Computed values

Formula, Space group, System, Theory, Result
diarsenic triselenide, -, "2D form, in-plane strain: +2.4%, biaxial", DFT (LDA), IP 5.5 eV
Sr4Mg4SnPb3, Pm, on the lattice of Sr4Mg4Ga3Sn, DFT-r2SCAN, computed band gap 0.0 eV
Br1 Cd1 Cl2 Rb1, #123, keeping the CsCdCl₂Br lattice, BLYP, Voigt–Reuss–Hill shear modulus 9.11 GPa; Hill-averaged Young's modulus 23.80 GPa; C11 37.75 GPa; C12 12.43 GPa; C13 11.37 GPa
Al2 C2 Mn1 V3, #156, -, SCAN+rVV10, total magnetic moment per atom 0.3 Bohr magnetons per atom